| crystal | symmetry | system | theory | remark | result |
|---|---|---|---|---|---|
| vacant oxygen site near the boundary between the HfO<sub>2</sub> overlayer and indium-terminated InP(001) | - | 1.2 Å into the amorphous HfO2 from interface 1, the upper cation-terminated (001) face of InP against HfO2, at a site bonded to 2 Hf + 1 In | HISS | one site in one model; a nearby site is lower; a lower state of another sort isn't counted; a lower structure may be missing; the same calculation in HSE06 missed its lab check | transition level above valence band of InP (+2/0) 1.30 eV |
| gas-phase oxidative addition Rh(EtCp) + CH4 → RhH(EtCp)(CH3) | - | - | transition-state theory with Eckart tunneling on ωB97M-V//ωB97X-D3(BJ) | this method missed its lab check on rates; needs a change of spin, so may be far slower; may be far slower at low pressure; a path in another spin may be far faster | log10 of the reaction probability per collision (100 °C, singlet path, high-pressure limit) -5.8; log10 of the reaction probability per collision (200 °C, singlet path, high-pressure limit) -5.5; log10 of the reaction probability per collision (300 °C, singlet path, high-pressure limit) -5.3; log10 of the reaction probability per collision (400 °C, singlet path, high-pressure limit) -5.2 |
| Al(C2H5)(dmap) adsorbed on Al/Cu-terminated η2-CuAl(001) (axes b < c < a) | - | dmap: 1-dimethylamino-2-propoxide | r2SCAN+rVV10//rev-vdW-DF2 | the same calculation in rev-vdW-DF2 missed its lab check | formation energy (against Al(s), CH4(g), H2O(g), NH3(g) and H2(g)) 3.38 eV |
| amorphous In-Ga oxide (In:Ga = 2:1) | - | O atom (bonded to 4 In; 3.76 Å from the defect) at an O vacancy (charge 0; the missing O was bonded to 2 In and 1 Ga; nearest metals In at 1.7 Å, In at 1.9 Å, Ga at 2.0 Å, In at 3.6 Å and In at 3.8 Å) | r²SCAN | such values missed their lab check; a learned potential made the glass | quadrupole coupling C_Q of ¹⁷O 3.12 MHz; field-gradient asymmetry η 0.60 |
| amorphous SiO2 with 4.1 OH per nm² | - | surface O atom (bonded to Si, and to Si of the adsorbate; 0.4 Å below the adsorbate-free surface's top heavy atom) beside the adsorbed product of the step O-SiMe(OMe)2* + H2O → O-SiMe(OH)(OMe)* + MeOH (earlier: SiMe(OMe)3 binds at O-H and loses OMe as MeOH), coverage 0.69 per nm² | PBEsol ΔSCF on r2SCAN+rVV10 geometries | its lab check passed, but had no case like this; one small patch, and a learned potential made the glass; the surface is metastable, as it has a lower form; the product may have lower forms | core-level O 1s binding energy (from the vacuum level of the adsorbate-free surface, calibrated to one measured line) 537.94 eV; core-level O 1s binding-energy shift (relative to the substrate's own line) -0.22 eV |
| HfZrO4 | Pc | C on O's site next to Ti on Hf's site, polar orthorhombic phase, Hf and Zr in alternate (001) planes, charge +1, spin 1/2, on the O site with 2 Hf and 1 Zr at a mean 2.11 Å, about C1 symmetry, nucleus: Ti with 6 O at 1.96 to 2.33 Å and 1 C at 2.02 Å, part of the defect, 2.02 Å from the atom with the most spin | PBEsol on HSE06 geometries | not checked against measurements; this charge is never the stable one | quadrupole coupling eQVzz/h of ⁴⁷Ti -52.1 MHz |
| clean Ru(0001) | - | band of the umbrella of CH3 bonded to three Ru (one mode per cell) at the reacting site after the step SiMe3* → SiMe2* + Me* (earlier: SiMe3(NMe2) dissociates at its bond to NMe2), 1.0 nm² cell | r2SCAN+rVV10 | not checked against measurements; the product may have lower forms | infrared intensity (per cell, field normal to the surface) 8.5 km/mol |
| amorphous In-Ga-Zn-O (In:Ga:Zn = 2:1:3) | - | O atom (bonded to 1 In and 2 Ga; 3.01 Å from the defect) at interstitial H (charge +1; as a hydroxyl; nearest metals Zn at 2.6 Å, Ga at 2.8 Å, In at 2.8 Å, In at 2.8 Å and Ga at 2.9 Å) | r²SCAN | not checked against measurements; a learned potential made the glass; includes a lasting rearrangement of the glass; without the cell's charged background, about 0.2 eV higher per unit of positive charge; with the core hole its sign may differ | initial-state O 1s binding-energy shift (relative to its element's mean in the defect-free film) -0.12 eV; initial-state O 1s binding-energy shift (relative to the same atom without the defect) -0.22 eV |
| Cu | Fm-3m | Ru-Ti pair (Ru on Cu's site and Ti on Cu's site), 108-site supercell, 2.34 Å apart, on lattice sites 2.53 Å apart, sharing 4 host neighbours | PBEsol on rescaled r2SCAN geometries | the same calculation in r2SCAN missed its lab check on indium's pairs in Cu and Ag; the interaction reaches far, so further shells and periodic images may matter | binding energy (positive if they attract) 0.762 eV |
| OH/H-terminated Ge(100)-(2×1) (one of each per dimer, all OH on the same side of the dimer row) | - | Cl atom (bonded to Ge of the surface; accepting an H bond from O) of reacted Cl2 (split into Cl (on Ge) and Cl (with no bond to the surface)), coverage 0.78 per nm² | r2SCAN on r2SCAN+rVV10 geometries | other products may be lower | Bader charge of Cl (ground state) -0.57 e; Bader charge of Cl (with the core hole, counting its charge) 0.06 e; adsorbate's gain of Bader electrons with the core hole (which overstates the charge transfer) 0.35 |
| bare (110) surface of In<sub>0.5</sub>Ga<sub>0.5</sub>As | - | etch step *GaF + HF(g) → *GaF-F + H (on 1 As) (HF splitting its H-F bond; once the site has reacted with 1 HF), 1.46 nm² cell | r2SCAN+rVV10 | the alloy is an ordered stand-in | length of the new Ga-F bond in the product 1.88 Å |
| W<sub>2</sub>C | P-31m | F interstitial, under 1 bar each of HF and H2, if no compound forms | PBEsol on rescaled r2SCAN geometries | not checked against measurements | log10 of the solubility in F atoms per host atom (100 °C) -47.4; log10 of the solubility in F atoms per host atom (400 °C) -28.3; log10 of the solubility in F atoms per host atom (800 °C) -19.4 |
| clean Pt(111) | - | ordered monolayer of the amine C8H19N (R-NH2 → RNH2*, R = octyl), 5 molecules per nm², 1 per cell | rev-vdW-DF2 | this kind of calculation missed its lab check | monolayer thickness (from the uncoated surface's top atom to the molecules', not counting H) 11.0 Å |
| wurtzite GaN | - | complex of Fe on the Ga site and As on the N site, charge 0, spin 5/2, about C3v symmetry, nucleus: Fe with 3 N at 1.95 Å and 1 As at 2.30 Å, part of the defect and with the most spin | HSE06 | transition-metal guests' couplings missed their lab check; the orbital term is left out, and may be large | principal ⁵⁷Fe hyperfine value (smallest in size) -12.5 MHz; principal ⁵⁷Fe hyperfine value (middle in size) -12.5 MHz; principal ⁵⁷Fe hyperfine value (largest in size) -14.3 MHz; core-polarization part of the isotropic ⁵⁷Fe hyperfine coupling -26.1 MHz |
| O vacancy near the Al<sub>2</sub>O<sub>3</sub>/4H-SiC(0001) interface | - | 0.8 Å into the amorphous Al2O3 from interface 1, the Si face, (0001), of 4H-SiC against Al2O3 | r²SCAN | one site in one model; one charge is only metastable; the glass itself may hold the carrier; includes a wider rearrangement of the stack; the same calculation in HSE06 missed its lab check | transition level above valence band of 4H-SiC (0/-2) 3.16 eV |
| Nb_n cluster (n = 6) adsorbed on a 1T-phase HfS<sub>2</sub> monolayer | - | unreacted with the surface | HSE06+D3(BJ)//r2SCAN+rVV10 | the same calculation in r2SCAN+rVV10 missed its lab check; rests on an intact structure that is metastable against reacting with the surface | energy of the heaped or upright form less the flat-lying form -0.78 eV |